DFT results

PBE+D3(BJ) run on rhombohedral GaBAsSb in R3m finished: calculated lowest direct band-gap energy E_dir = 0.806 eV
TPSS run on rhombohedral ordered AgTa₀.₅Nb₀.₅O₃ in R3, (0001) biaxial strain, ε = +1.2% finished: calculated lowest direct band-gap energy E_dir = 1.906 eV
WC run on α-GeTe, (0001) biaxial strain, ε = -1.6% finished: calculated lowest direct band-gap energy E_dir = 0.471 eV
HSE06 hybrid DFT run on rhombohedral ordered In₀.₅Al₀.₅Sb in R3m finished: calculated lowest direct band-gap energy E_dir = 0.865 eV
PBE+D3 run on trigonal ZnCd₂Se₂Te in P3m1 finished: calculated lowest direct band-gap energy E_dir = 0.526 eV
rev-vdW-DF2 run on monoclinic B₁₂GeC₂ in Cm, under uniaxial strain of -1.2% in the [001] direction finished: calculated lowest direct band-gap energy E_dir = 2.504 eV
DFT (PBE) run on orthorhombic ordered In₀.₅Al₀.₅P₀.₅As₀.₅ in Pmm2 finished: calculated lowest direct band-gap energy E_dir = 1.101 eV
B3LYP run on InGa3Sb4 in P-43m (remark: doubtful: the run may have ended in a false, metastable or unconverged electronic or spin state) finished: calculated lowest direct band-gap energy E_dir = 0.631 eV [experiment: Ga0.75In0.25Sb (alloy, F-43m): band gap = 0.5 eV (polycrystal, 300 K, electrical and optical)]
DFT (PBEsol) run on tetragonal MgCd₂Te₃ in I4̄m2 finished: calculated lowest direct band-gap energy E_dir = 0.991 eV
DFT (PBEsol) run on orthorhombic ordered Hf₀.₅Zr₀.₅O₂ in Pmmn, under uniaxial strain of +0.8% in the [001] direction finished: calculated lowest direct band-gap energy E_dir = 4.104 eV
LAK run on monoclinic ordered In₀.₅Ga₀.₂₅Al₀.₂₅As in Pm, (100) biaxial strain, ε = -1.5% finished: calculated lowest direct band-gap energy E_dir = 0.767 eV
HSE06@PBE run on tetragonal ordered LiTa₀.₅Nb₀.₅O₃ in P4/mmm finished: calculated lowest direct band-gap energy E_dir = 3.949 eV